Simulation summary

Si(SiH3)3-Br + OH⁻ (Si-Br cleavage in water, cluster model of halogen-etched Si), direct mechanism with no adduct intermediate, 6 additional explicit waters, etchant concentration 1 mol/L by LC-ωPBE-D3(BJ)/SMD//B3LYP-D4 (remark: this method missed its lab check; no saddle was found, so a constrained structure stands in for it) → Gibbs energy of the transition state relative to the separated reactants (Si-O forms, Si-Br breaks and 2 H transfers, 25 °C) 32.3 kJ/mol
amorphous In-Ga-Zn oxide (In:Ga:Zn = 1:3:2), O atom (bonded to 1 Ga and 2 Zn; to 1 Ga and 3 Zn without the defect; 3.69 Å from the defect) at interstitial H (charge +1; as a hydroxyl; nearest metals Ga at 2.4 Å, In at 2.6 Å, Ga at 2.7 Å, Zn at 2.9 Å and Ga at 3.2 Å) by DFT (r2SCAN) (remark: not checked against measurements; a learned potential made the glass; without the cell's charged background, about 0.2 eV higher per unit of positive charge; with the core hole its sign may differ) → initial-state O 1s binding-energy shift (relative to its element's mean in the defect-free film) -0.17 eV, initial-state O 1s binding-energy shift (relative to the same atom without the defect) 0.19 eV
P42/mnm SnO2 with [Se_O] = 1.7×10²¹ cm⁻³ (3.12% of O sites), neutral dopant superlattice, lattice fixed at the undoped r2SCAN value, Cs site, without SOC by TASK on r2SCAN geometries (remark: not checked against measurements; another form is close in energy, and other methods may prefer it) → calculated mean energy of the second-lowest impurity band in the gap (above the valence band edge) 0.82 eV, calculated bottom of the second-lowest impurity band in the gap (above the valence band edge) 0.78 eV, calculated top of the second-lowest impurity band in the gap (above the valence band edge) 0.85 eV, filling of the second-lowest impurity band in the gap 100 %, share on Se of the second-lowest impurity band in the gap 46 %, share on Se's neighbors of the second-lowest impurity band in the gap 5 %
reaction Cu(CH3)* + H* → Cu* + CH4* on Al/Cu-terminated θ-CuAl2(101) by RPBE//rev-vdW-DF2 → activation barrier from the separately adsorbed reactants 1.10 eV